Formula, Symmetry, Theory, Result
MnRhCuZn, I-4m2, r2SCAN with spin–orbit coupling, "orbital moments (spins along c, Mn) 0.017 μB; orbital moments (spins along a, Mn) 0.020 μB"
MnAt2, P-3m1, r2SCAN with spin–orbit coupling, "orbital moments (spins along [0.50 1 −0.06], Mn) 0.072 μB; orbital moments (spins along [0.50 1 −0.06], At) 0.003 μB; orbital moments (spins along a, Mn) 0.070 μB; orbital moments (spins along a, At) 0.005 μB"
Al2MnTe4, "I-42m, tetragonal", r2SCAN with spin–orbit coupling, "orbital moments (spins along a, Mn) 0.030 μB; orbital moments (spins along [0 1 0.07], Mn) 0.030 μB"
MnKTe2, "I-4m2, tetragonal", r2SCAN with spin–orbit coupling, "orbital moments (spins along c, Mn) 0.054 μB; orbital moments (spins along c, Te) 0.055 μB; orbital moments (spins along a, Te) 0.061 μB"
Au8Mn, "I4/mmm, tetragonal", r2SCAN with spin–orbit coupling, "orbital moments (spins along c, Mn) 0.003 μB; orbital moments (spins along [1 −1 0], Mn) 0.005 μB"
MnMgBi2O6, "R3, rhombohedral", r2SCAN with spin–orbit coupling, "orbital moments (spins along [−0.12 1 0.03], Mn) -0.019 μB; orbital moments (spins along [1 0.65 −0.35], Mn) -0.018 μB"
RuFe3Zr2, "P63/mmc, hexagonal", r2SCAN with spin–orbit coupling, "orbital moments (spins along c, Zr) -0.023 μB; orbital moments (spins along c, Fe) 0.050 μB; orbital moments (spins along c, Ru) 0.042 μB; orbital moments (spins along a, Zr) -0.018 μB; orbital moments (spins along a, Fe) 0.059 μB; orbital moments (spins along a, Ru) 0.012 μB"
NiMnZr4, "I422, tetragonal", r2SCAN with spin–orbit coupling, "orbital moments (spins along c, Zr) -0.008 μB; orbital moments (spins along c, Mn) -0.006 μB; orbital moments (spins along [110], Zr) -0.013 μB; orbital moments (spins along [110], Mn) -0.001 μB"
ScTi2Mn9, R-3m, r2SCAN with spin–orbit coupling, "orbital moments (spins along c, Sc) -0.007 μB; orbital moments (spins along c, Ti) -0.011 μB; orbital moments (spins along a, Sc) -0.005 μB; orbital moments (spins along a, Ti) -0.017 μB"
IrCoFe6, "P4/mmm, tetragonal", r2SCAN with spin–orbit coupling, "orbital moments (spins along c, Ir) 0.087 μB; orbital moments (spins along a, Ir) 0.070 μB"
Pt2CoZr, "P4/mmm, tetragonal", r2SCAN with spin–orbit coupling, "orbital moments (spins along c, Zr) -0.005 μB; orbital moments (spins along a, Co) 0.051 μB"
RuFeV, "P-3m1, trigonal", r2SCAN with spin–orbit coupling, "orbital moments (spins along c, V) -0.018 μB; orbital moments (spins along c, Ru) 0.026 μB; orbital moments (spins along a, V) -0.012 μB; orbital moments (spins along a, Ru) 0.019 μB"
Co5Fe, "Cmmm, orthorhombic", r2SCAN with spin–orbit coupling, "orbital moments (spins along a, Fe) 0.060 μB; orbital moments (spins along c, Fe) 0.058 μB"
Fe4CrTi5, "P4/mmm, tetragonal", r2SCAN with spin–orbit coupling, "orbital moments (spins along c, Cr) -0.009 μB; orbital moments (spins along a, Cr) -0.009 μB"
Rh3FeZn2O8, "R-3m, rhombohedral", r2SCAN with spin–orbit coupling, "orbital moments (spins along [−0.10 0.10 1], Fe) 0.025 μB; orbital moments (spins along [−0.10 0.10 1], Rh) -0.004 μB; orbital moments (spins along [110], Fe) 0.015 μB"
NaGe2VO6, "C2/c, monoclinic", r2SCAN with spin–orbit coupling, "orbital moments (spins along [1 0 −0.89], V) -0.039 μB"
Cr2TlSe4, "P2/m, monoclinic", r2SCAN with spin–orbit coupling, "orbital moments (spins along b, Tl) 0.004 μB; orbital moments (spins along [1 0 0.09], Tl) 0.004 μB"
FeCoNiPt, Pmmm, r2SCAN with spin–orbit coupling, "orbital moments (spins along b, Ni) 0.020 μB"
Mn2CaSb2, "P-3m1, trigonal", r2SCAN with spin–orbit coupling, "orbital moments (spins along c, Mn) 0.011 μB; orbital moments (spins along a, Mn) 0.029 μB"
MnInMoF6, P-31c, r2SCAN with spin–orbit coupling, "orbital moments (spins along c, Mn) 0.002 μB; orbital moments (spins along [1 −1 0], Mn) 0.002 μB"
Pt2Co, "Immm, orthorhombic", r2SCAN with spin–orbit coupling, "orbital moments (spins along b, Co) 0.091 μB; orbital moments (spins along b, Pt) 0.072 μB; orbital moments (spins along c, Co) 0.055 μB; orbital moments (spins along c, Pt) 0.075 μB"
NiPd4Pt, C2/m, r2SCAN with spin–orbit coupling, "orbital moments (spins along [203], Ni) 0.050 μB; orbital moments (spins along b, Ni) 0.048 μB"
MoV4Sb4, "I4/m, tetragonal", r2SCAN with spin–orbit coupling, "orbital moments (spins along c, Mo) -0.001 μB; orbital moments (spins along a, Mo) -0.008 μB"
Pd9NiFe2, "P4/mmm, tetragonal", r2SCAN with spin–orbit coupling, "orbital moments (spins along c, Fe) 0.061 μB; orbital moments (spins along a, Fe) 0.062 μB"